Calculated properties

a Si dangling bond (backed by two O and one Si) near the interface of SiO2 on Si(111), 1.4 Å into the amorphous SiO2 from interface 1, total charge 0, reaction: Si-H + H′2 → Si-H′ + HH′
functional: r2SCAN
remark: one path at one site in one model; the same calculation in HSE06 missed its lab check
E_rel of the initial state (ref. charge-neutral passivated site alone and free H₂): 0.14 eV
transition-state energy relative to the isolated neutral passivated site and gas-phase H₂: 2.17 eV
EFS relative to isolated neutral passivated site + H₂(g): 0.14 eV

a single Fe adatom on Co(0001), unreacted with the surface
functional: RPBE
remark: the same calculation in r2SCAN+rVV10 missed its lab check
single-atom adsorption strength relative to the gas-phase atom (higher = more strongly bound): 3.43 eV

amorphous Ga-Zn oxide (Ga:Zn = 1:2), Ga atom (with a share of the trapped electrons; neighbours O at 1.86, 1.93 and 2.00 Å; nearest metal Zn at 2.60 Å; 1.72 Å from the defect) at an O vacancy (charge 0; the missing O was bonded to 1 Ga and 3 Zn; nearest metals Zn at 1.5 Å, Ga at 1.7 Å, Zn at 2.2 Å, Zn at 2.2 Å and Zn at 3.3 Å)
functional: r2SCAN
remark: not checked against measurements; a learned potential made the glass; with the core hole its sign may differ
initial-state Ga 1s core-level binding energy shift relative to the Ga average in the defect-free film: 0.22 eV
defect-induced initial-state shift in the Ga 1s binding energy of the same atom: -0.06 eV

bare monoclinic HfO2(-111), F atom (bonded to C; F-C 1.37 Å) of intact adsorbed hexafluorobutadiene, coverage 0.76 per nm²
functional: r2SCAN on r2SCAN+rVV10 geometries
remark: at best metastable, as a reacted form is lower
ground-state partial charge on F from Bader analysis: -0.66 e
Bader charge on core-ionised F, counting the hole's positive charge: 0.05 e
ΔN_Bader of the adsorbate (core-hole state minus ground state, overestimates charge transfer): 0.19

the reactant complex of the gas-phase ligand exchange MoI4 + SiH3N(CH3)2 → Mo(N(CH3)2)I3 + SiH3I, triplet
functional: r2SCAN-D4//ωB97X-D3(BJ)
remark: not checked against measurements
ΔH_298 with respect to the isolated reactants: -32.7 kJ/mol

the reaction CH2C(CH)NCCHN* → CH2C(C)NCCHN* + H* on Co/Si-terminated CoSi2(110)
functional: RPBE//rev-vdW-DF2
energy barrier for the surface reaction from the adsorbed initial state: 1.72 eV

hydroxylated monoclinic ZrO₂(1̄11) surface (4.5 bridging OH/nm²), C atom (bonded to 2 H, N and C; one of 4 alike) of intact adsorbed Hf(NEtMe)4, coverage = 0.75/nm2
functional: r2SCAN on r2SCAN+rVV10 geometries
remark: at best metastable, as a reacted form is lower; a bond of the surface opens
ground-state partial charge on C from Bader analysis: 0.34 e
Bader charge on core-ionised C, counting the hole's positive charge: -0.77 e
ΔN_Bader of the adsorbate (core-hole state minus ground state, overestimates charge transfer): 0.16
range (max − min) of C 1s shifts over like atoms in the initial-state approximation: 0.45 eV

Si(110):H (1 H per top Si), etch step (*Si)(*SiH)SiBr2 → the surface without it + SiBr2(g) (SiBr2 leaving; once the site has reacted with 1 HBr), cell area 1.25 nm²
functional: rev-vdW-DF2//r2SCAN+rVV10
remark: not checked against measurements
energy change to the adsorbed products prior to desorption: 0.50 eV

ordered Hf₀.₅Zr₀.₅O₂ [Pc], Sc replacing Hf adjacent to F replacing O (Sc_Hf–F_O), polar orthorhombic phase, Hf and Zr in alternate (001) planes, charge +1, spin 1/2, on the O site with 2 Hf and 1 Zr at a mean 2.11 Å, about C1 symmetry, nucleus: Hf with 7 O at 2.02 to 2.26 Å, 3.18 Å from the atom with the most spin
functional: HSE06
remark: a lower, rearranged state exists; the isotropic part lacks core polarization
¹⁷⁷Hf A-tensor eigenvalue of smallest magnitude: -1.53 MHz
principal component of A(¹⁷⁷Hf) with the second-largest magnitude: -2.12 MHz
largest-magnitude principal value of the ¹⁷⁷Hf hyperfine tensor: -2.16 MHz

boron adatom on boron-precovered molybdenum (321) (16.2 × 10¹⁴ preadsorbed atoms/cm²), supercell area of 1.11 nm²
functional: rev-vdW-DF2
remark: this method missed its lab check on clean surfaces; the search may have missed a lower arrangement of the layer
formation energy w.r.t. BH₃(g) + H₂(g): -1.14 eV
weakening of adsorption relative to the clean surface (positive if weaker): 0.20 eV

F migration (inward) at Al₃Ti(110) (Al termination), 1.4 F/nm², most stable site at depth ≤ 2.15 Å → most stable site at 2.15–5 Å depth
functional: rev-vdW-DF2 + harmonic transition-state theory
remark: not checked against measurements
lg(k/s⁻¹) at 200 °C: 9.3
lg(k/s⁻¹) at 300 °C: 9.9
lg(k/s⁻¹) at 400 °C: 10.3

amorphous In-Ga-O with In:Ga = 3:1, O atom (neighbours Ga at 1.87 Å (which has 4 O), Ga at 1.92 Å (4 O), In at 2.33 Å (6 O), In at 2.34 Å (5 O); 2.58 Å from the defect) at an O vacancy (charge +2; the missing O was bonded to 2 In and 2 Ga; nearest metals Ga at 2.2 Å, Ga at 2.3 Å, In at 2.3 Å, In at 2.4 Å and Ga at 3.6 Å), spectral broadening 1 eV, measured ZnO peak used as the energy calibration standard
functional: r2SCAN with half a core hole
remark: not checked against measurements; a learned potential made the glass
O K-edge absorption cross section at the 1st of 3 peaks: 1.16 Mb
maximum cross-section σ_max of O K-edge absorption peak 2 of 3: 0.86 Mb
O K-edge XANES peak cross-section (peak 3 of 3): 0.45 Mb

m-HfO₂(010) with TiN(001) top and bottom electrodes, Ti vacancy (4.2 Å into the electrode from the electrode's outer plane; nearest its centre are N at 2.1 Å, N at 2.1 Å and N at 2.2 Å) in a stack
functional: PBEsol on r2SCAN geometries
remark: atoms' shifts narrowly missed their lab check; one small model of the interface; the stack has a lower, rebuilt form
mean initial-state N 1s core-level shift (CLS) in binding energy due to the defect for 2 atoms at 2.1 Å from its centre: -0.46 eV
mean initial-state N 1s core-level shift (CLS) in binding energy due to the defect for 4 atoms at 2.2 Å from its centre: -0.50 eV
mean initial-state Ti 2p core-level shift (CLS) in binding energy due to the defect for 2 atoms at 2.8 Å from its centre: 0.04 eV
mean initial-state Ti 2p core-electron binding energy shift (ΔCEBE) induced by the defect on 5 atoms lying 2.9 Å from its centre, the lower in value of 2 classes at that radius: 0.05 eV
mean defect-induced chemical shift of the titanium 2p binding energy (initial state, 3 atoms, higher-valued of 2 environments at 2.9 Å from the defect centre): 0.08 eV
change in initial-state Ti 2p binding energy caused by the defect at one atom 3.0 Å from its centre: 0.03 eV

BN [F4̄3m], Fe replacing B (Fe_B), charge +1, atom: N with 3 B at 1.56 Å and 1 Fe at 1.74 Å, 1.7 Å from the defect
functional: PBEsol ΔSCF on r2SCAN geometries
remark: such values missed their lab check
N 1s core-level shift relative to the perfect crystal: 0.67 eV

Dy₂O₃ (dysprosium oxide) [Ia3̄], interstitial Pt (Ptᵢ)
functional: G₀W₀@r2SCAN + r2SCAN relaxation energies
remark: a lower state may be missing; spin-orbit coupling matters here, and is left out; less sure for a partly filled d or f shell; an unsure finite-size correction; a charge may not be stable; the host's gap may be too narrow; not converged with the cell's size; not checked against measurements
charge-state transition level (3+/2+) referenced to the VBM: 1.53 eV

SrO-terminated tetragonal SrTiO₃(001), hydroxylated and reconstructed, with bridging OH (two Sr each) and lattice OH, and F in place of 3.3 OH per nm², 1.21 nm² supercell
functional: r2SCAN+rVV10
⟨q_Bader⟩ before modification, surface Sr sites taking up 1 added F: 1.63 e
post-modification mean Bader charge of surface Sr bound to 1 added F: 1.64 e
avg. Sr-O back bond length, surface before modification, intact bonds, surface Sr with 1 added F: 2.613 Å
mean d(Sr–O) of intact back bonds, post-modification, surface Sr with 1 added F: 2.617 Å

amorphous InGaZnO_x (In/Ga/Zn molar ratio 2/1/1), mean spectrum of 8 random O atoms, melt-quench model no. 5, without defects, 1 eV smearing, energy calibration from the experimental ZnO peak position
functional: r2SCAN with a full core hole
remark: such values missed their lab check; a learned potential made the glass
rising-edge energy at 0.25 Mb in the O K-edge absorption spectrum: 531.94 eV
O K-edge XAS centroid (528–548 eV): 538.33 eV
energy position E_max of the only O K-edge XAS maximum: 534.0 eV

VN [P-6m2], Nb on V's site, rich limits set by the pure elements or spontaneous vacancies, ignoring other compounds
functional: optB86b-vdW on r2SCAN geometries
remark: not checked against measurements
dissolution energy of Nb from bulk Nb (V-rich): 0.65 eV
dissolution energy of Nb from bulk Nb (N-rich): -2.08 eV

amorphous SnO₂ network, one N2 molecule, lowest-energy solute site in one amorphous cell, centred 2.13 Å from the nearest atom of the solute-free host, minimum solute–host separation r(N–Sn) = 2.26 Å
functional: r2SCAN+rVV10
remark: not checked against measurements; a learned potential made the glass; for the intact gas, which may also react with the glass
incorporation energy E_inc (free-gas reference, negative means bound): 1.96 eV
zero-point correction to the dissolution energy: 0.09 eV

clean GaP(110), reaction Te (adatom) + P (top layer) → Te (top layer) + P (adatom) (an adatom's exchange into the top layer), 1.25 nm² cell
functional: r2SCAN+rVV10
remark: not checked against measurements
ΔE‡: 1.08 eV
reverse barrier: 0.50 eV

clean (110) surface of GaAs, reaction CCl4(g) → CCl3* + Cl* (dissociative adsorption; CCl3 goes to the As atom and Cl to the Ga atom) at two top atoms that face each other across a trough (bare Ga and bare As), 1.35 nm² supercell
functional: HSE06-D3(BJ)//r2SCAN+rVV10
remark: r2SCAN+rVV10 missed its lab check on barriers; its electronic state is in doubt; the path was followed in a higher electronic state
activation energy with respect to the adsorbed reactant: 0.72 eV
transition-state energy relative to the separated reactants: 0.15 eV
reverse barrier: 1.82 eV
max(Ej − Ei) over all states i and later states j of the reaction path: 0.72 eV

monolayer MoS₂ containing Cl_S substitutional defects at 2.9 nm⁻², recoil ejection of MoCl2 from the surface, outward normal recoil on the MoCl₂ moiety as a whole, bridging ligands shared with neighbours included, surface coordination 4 Mo-S/4 Cl-Mo, Mo 1.90 Å down from the highest atom, 1.40 nm² surface cell, 0 K
functional: RPBE on r2SCAN geometries
remark: not checked against measurements
energy cost of removing a neutral MoCl₂ group with both fragment and surface held rigid: 8.20 eV

V_As near the Al₀.₂₅Ga₀.₇₅As/GaAs(001) interface, with the Al₀.₂₅Ga₀.₇₅As pseudomorphic, 3.5-Å depth into GaAs relative to interface 1, bonded to 4 Ga atoms
functional: HSE06
remark: one site in one model; the defect moves or rebonds away from this site; not converged with the cell's size; this method missed its lab check; includes rebonding
configuration coordinate displacement ΔQ for the -1/-3 transition: 21.5 amu^½ Å

Ru(CH₃)F₄ + H → RuF₄ + CH₄ reaction with all species adsorbed on Al/Ru-terminated RuAl(110)
functional: RPBE//rev-vdW-DF2
remark: the barrier may be far too high, as the top wasn't joined to the reactant; no saddle, as the path falls straight to the products
energy of the highest point on the proposed path relative to the reactants adsorbed separately: 1.18 eV

T-phase (P4mm) PbZr₀.₅Ti₀.₅O₃ (001) layer between two grounded Al (001) contacts, 16 cation planes thick, ending in (Zr,Ti)O2 below and PbO above, ordered alloy, fcc Al strained to fit the film, abrupt single-domain model, polarized toward the top interface
functional: r2SCAN+rVV10
remark: not checked against measurements
average out-of-plane polar cation–anion displacement in the bulk: 0.42 Å

InGaZnO₄ (amorphous, low density, 5.24 g/cm³), Zn atom (neighbours O at 1.93 and 1.96 Å; H at 1.62 Å; nearest metal Ga at 2.65 Å; 1.59 Å from the defect) at an O vacancy with one H 2.4 Å away (charge -1; as H on metal; the missing O was bonded to 1 Ga and 2 Zn; the metals nearest to the vacant site are Zn at 1.5 Å, Ga at 1.6 Å, Zn at 1.6 Å, Zn at 3.5 Å and Ga at 3.6 Å)
functional: LAK on r2SCAN geometries
remark: such values missed their lab check; a learned potential made the glass; metals trap two of the electrons, and in HSE06 such forms are almost never as stable as charge +1
⁶⁷Zn NQCC (C_Q): 16.9 MHz
ηQ: 0.69

amorphous In-Ga-Zn oxide (In:Ga:Zn = 2:1:3), O atom (neighbours Ga at 1.84 Å (which has 4 O), In at 2.13 Å (5 O), In at 2.15 Å (5 O); 2.36 Å from the defect) at an O vacancy (charge 0; the missing O was bonded to 1 In, 1 Ga and 2 Zn; nearest metals Zn at 1.6 Å, Zn at 1.6 Å, In at 2.0 Å, Ga at 2.3 Å and Zn at 3.3 Å), 1 eV broadening, energy scale calibrated to ZnO's measured peak
functional: LAK with a full core hole on r2SCAN geometries
remark: such values missed their lab check; a learned potential made the glass
rising-edge energy at 0.25 Mb in the O K-edge absorption spectrum: 531.80 eV
O K-edge XAS centroid (528–548 eV): 538.38 eV
energy position E_max of the only O K-edge XAS maximum: 534.6 eV

SiH₂Cl₂ adsorbate on tetragonal WSi₂(112) (Si termination) precovered with N(CH₃)₂ at 4.0 nm⁻², supercell area of 1.24 nm²
functional: rev-vdW-DF2
q_ads (Bader): -0.01 e
ΔΦ (after minus before adsorption): 0.14 eV
highest-frequency harmonic mode of the adsorbate: 2227 cm^-1

amorphous form of Ga₂O₃, O atom (neighbours Ga at 1.78 Å (which has 3 O), Ga at 1.92 Å (5 O), Ga at 1.94 Å (5 O); 3.02 Å from the defect) at an O vacancy with one H 2.1 Å away (charge 0; as H on metal; the missing O was bonded to 3 Ga; the metals nearest to the vacant site are Ga at 1.1 Å, Ga at 1.8 Å, Ga at 3.0 Å, Ga at 3.5 Å and Ga at 3.7 Å)
functional: HSE06 on r2SCAN geometries
remark: a learned potential made the glass; this form is never the stable one in HSE06
s-orbital spin population in the atom's PAW sphere: 0.005 electrons
p contribution to the atom's net spin in its projector augmented-wave (PAW) sphere: 0.064 electrons

amorphous InGaZnO_x (In/Ga/Zn molar ratio 5/1/6), O atom (neighbours Ga at 1.86 Å (which has 3 O), Zn at 1.96 Å (4 O), Zn at 2.02 Å (5 O), Zn at 2.03 Å (5 O); 2.9 Å from the defect) at an O vacancy (charge 0; the missing O was bonded to 1 In, 1 Ga and 2 Zn; nearest metals Ga at 1.4 Å, Zn at 1.6 Å, Zn at 1.7 Å, In at 2.7 Å and Zn at 3.3 Å), spectral broadening 1 eV, measured ZnO peak used as the energy calibration standard
functional: r2SCAN with half a core hole
remark: such values missed their lab check; a learned potential made the glass
rising-edge energy at 0.25 Mb in the O K-edge absorption spectrum: 532.19 eV
O K-edge XAS centroid (528–548 eV): 538.95 eV
energy position E_max of the only O K-edge XAS maximum: 537.6 eV

a-SiO₂ (4.1 Si-CH₃/nm²), O atom (bonded to H, and to Si of the surface) of intact adsorbed OH, coverage = 0.69/nm2
functional: r2SCAN ΔSCF on r2SCAN+rVV10 geometries
remark: its lab check passed, but had no case like this; one small patch, and a learned potential made the glass; at best metastable, as a reacted form is lower; a bond of the surface opens
EB(O 1s) (adsorbate-free surface E_vac = 0, calibrated to one experimental line): 537.39 eV
ΔEB(O 1s) relative to the substrate line: 0.06 eV
initial-state contribution to the substrate-referenced oxygen 1s binding-energy shift: -0.51 eV
O 1s final-state shift vs. the substrate line: 0.57 eV

InF3(01-12), reaction In(OH)2* + F* → In vacancy + InF(OH)2(g) at a top In atom (originally bonded to 6 F), 1.17 nm² cell
functional: ωB97M-V//r2SCAN+rVV10
remark: not checked against measurements
desorption energy of the etching product: 5.19 eV